First-principles data

| formula | functional | remark | result |
|---|---|---|---|
| sodium antimonate–PbZr0.25Ge0.75O3 heterointerface, coherently strained to (001)-oriented PbZr0.25Ge0.75O3 | a dielectric-dependent hybrid + SOC | this method failed a lab check: barrier for electrons | band offset CBM(second layer) − CBM(first layer) 1.408 eV |
| GaAs0.875P0.125/In0.5Ga0.5P on GaAs(001) | HSE06 + SOC | - | band offset CBM(second layer) − CBM(first layer) 0.111 eV; band offset VBM(first layer) − VBM(second layer) 0.428 eV; theoretical E_g(first layer) 1.401 eV; theoretical E_g(second layer) 1.940 eV |
| In0.5625Al0.4375As–Al0.375Ga0.625As0.3125Sb0.6875 heterointerface, coherently strained to (001)-oriented InP | HSE06 + SOC | - | band offset CBM(second layer) − CBM(first layer) 0.557 eV; band offset VBM(first layer) − VBM(second layer) -0.686 eV; theoretical E_g(first layer) 1.293 eV; theoretical E_g(second layer) 1.163 eV |
| GaAs0.4375P0.5625–In0.1875Ga0.8125As0.9375P0.0625 heterointerface, coherently strained to (001)-oriented GaAs | HSE06 + SOC | - | band offset CBM(second layer) − CBM(first layer) -0.397 eV; band offset VBM(first layer) − VBM(second layer) -0.204 eV; theoretical E_g(first layer) 1.711 eV; theoretical E_g(second layer) 1.110 eV |
| β-AlGaO3–β-Al1.5Ga0.5O3 heterointerface, coherently strained to (−201)-oriented β-AlGaO3 | a dielectric-dependent hybrid + SOC | - | band offset CBM(second layer) − CBM(first layer) 0.396 eV; theoretical E_g(first layer) 6.335 eV; theoretical E_g(second layer) 6.933 eV |
| Sr0.5Ca0.5Zr0.25Sn0.75O3–strontium stannate heterointerface, coherently strained to (001)-oriented SrSnO3 | a dielectric-dependent hybrid + SOC | this method failed a lab check: barrier for electrons | band offset CBM(second layer) − CBM(first layer) -1.091 eV |
| PbSn0.5Ti0.5O3/Ba0.5Pb0.5TiO3 on Ba0.5Pb0.5TiO3(001) | a dielectric-dependent hybrid + SOC | this method failed a lab check: barrier for electrons | band offset CBM(second layer) − CBM(first layer) -0.548 eV |
| Al0.875Ga0.125As0.875P0.125–gallium arsenide heterointerface, coherently strained to (001)-oriented GaAs | HSE06 + SOC | - | band offset CBM(second layer) − CBM(first layer) -0.103 eV; band offset VBM(first layer) − VBM(second layer) -0.557 eV; theoretical E_g(first layer) 1.964 eV; theoretical E_g(second layer) 1.304 eV |
| AlAs0.8125Sb0.1875–gallium arsenide heterointerface, coherently strained to (110)-oriented GaAs | HSE06 + SOC | - | band offset CBM(second layer) − CBM(first layer) 0.056 eV; band offset VBM(first layer) − VBM(second layer) -0.154 eV; theoretical E_g(first layer) 1.402 eV; theoretical E_g(second layer) 1.304 eV |
| Zn0.875Mg0.125S0.4375Se0.3125Te0.25/ZnSe on GaAs(110) | HSE06 + SOC | - | band offset CBM(second layer) − CBM(first layer) -0.079 eV; band offset VBM(first layer) − VBM(second layer) 0.154 eV; theoretical E_g(first layer) 2.243 eV; theoretical E_g(second layer) 2.318 eV |
| Al0.125Ga0.875As0.8125P0.1875–In0.25Al0.75As heterointerface, coherently strained to (001)-oriented GaAs | HSE06 + SOC | - | band offset CBM(second layer) − CBM(first layer) 0.008 eV; band offset VBM(first layer) − VBM(second layer) 0.186 eV; theoretical E_g(first layer) 1.596 eV; theoretical E_g(second layer) 1.791 eV |
| magnesium sulfide–Zn0.9375Cd0.0625Se heterointerface, coherently strained to (001)-oriented GaAs | HSE06 + SOC | - | band offset CBM(second layer) − CBM(first layer) -0.631 eV; band offset VBM(first layer) − VBM(second layer) -1.673 eV; theoretical E_g(first layer) 4.534 eV; theoretical E_g(second layer) 2.230 eV |